Computed values

1. LiBaP (#187): r²SCAN+rVV10 static k value 20.4
2. LaSiH (#63): r2SCAN calculated density 5.10 g cm⁻³, formation energy with respect to competing phases -78 meV atom⁻¹, density of states at the Fermi level 0.15 per eV per atom